According to HSE06 on r2SCAN geometries, a Zn atom (bonded to 4 O; 3.60 Å from the defect) at interstitial H (charge -1; as H on metal; nearest metals Zn at 1.7 Å, Zn at 1.7 Å, Zn at 2.6 Å, In at 2.6 Å and In at 3.3 Å) in amorphous In-Zn mixed oxide with a molar In-to-Zn ratio of 1:5 (remark: such values missed their lab check; a learned potential made the glass; usually not the lowest form at this charge; the sign means little, as η is near 1) has a nuclear quadrupole coupling constant C_Q of ⁶⁷Zn of -15.2 MHz.
According to HSE06 on r2SCAN geometries, a Zn atom (bonded to 4 O; to 3 O without the defect; 3.81 Å from the defect) at an O vacancy holding one H (charge +1; as H on metal; the missing O was bonded to 1 Ga and 3 Zn; nearest metals Ga at 1.9 Å, Zn at 2.0 Å, Zn at 2.5 Å, Zn at 2.6 Å and Zn at 3.5 Å) in amorphous Ga-Zn oxide (Ga:Zn = 1:2) (remark: such values missed their lab check; a learned potential made the glass) has a nuclear quadrupole coupling constant C_Q of ⁶⁷Zn of -20.9 MHz.
At the HSE06 on r2SCAN geometries level, a Zn atom (bonded to 4 O; 2.76 Å from the defect) at an O vacancy holding one H (charge -1; as H on metal; the missing O was bonded to 1 In and 3 Zn; nearest metals Zn at 1.9 Å, Zn at 2.0 Å, Zn at 2.1 Å, In at 2.2 Å and Zn at 3.1 Å) in amorphous In-Zn mixed oxide with a molar In-to-Zn ratio of 1:3 (remark: such values missed their lab check; a learned potential made the glass; it may ionize in a larger cell; metals trap two of the electrons, and in HSE06 such forms are almost never as stable as charge +1) shows a nuclear quadrupole coupling constant C_Q of ⁶⁷Zn of -23.9 MHz.
At the HSE06 on r2SCAN geometries level, a Zn atom (bonded to 4 O; 3.36 Å from the defect) at an O vacancy holding one H (charge +1; as H on metal; the missing O was bonded to 1 In and 3 Zn; nearest metals Zn at 1.9 Å, Zn at 1.9 Å, In at 2.4 Å, Zn at 2.8 Å and In at 3.0 Å) in amorphous In-Zn mixed oxide with a molar In-to-Zn ratio of 1:2 (remark: such values missed their lab check; a learned potential made the glass; includes a lasting rearrangement of the glass) shows a nuclear quadrupole coupling constant C_Q of ⁶⁷Zn of 9.6 MHz.